{"compound": "monoclinic hafnia", "space_group": "P2_1/c", "system": "complex of a H interstitial defect and F replacing O, oxygen site having 3 hafnium neighbours, mean distance 2.08 Å, excess of spin-up over spin-down worth 0 μB at charge +2 and 1 μB at charge +1", "method": "DD-r2SCAN", "remark": "one charge is never the lowest (negative U); the pair isn't bound at some charges; from an extrapolated curve; such barriers missed their lab check, and real ones can be far lower", "classical electron capture barrier at charge +2 from the configuration coordinate diagram [eV]": 0.02, "Marcus-theory energy barrier to electron capture, initial charge +2 [eV]": 0.02}
{"compound": "4H-silicon carbide", "system": "complex of a C vacancy and a C vacancy, hk configuration on C sites, total magnetic moment 0 μ_B for q = +2 and 1 μ_B for q = +1", "method": "HSE", "remark": "from an extrapolated curve; such barriers missed their lab check, and real ones can be far lower", "classical electron capture barrier at charge +2 from the configuration coordinate diagram [eV]": 0.83}